DFT results

1. Ag2CuSbTe4 (I-42m): DFT (LDA) formation energy 0.04 eV atom⁻¹
2. ordered Zn0.5Hg0.5O (R-3m): DFT (r2SCAN) formation energy -0.96 eV atom⁻¹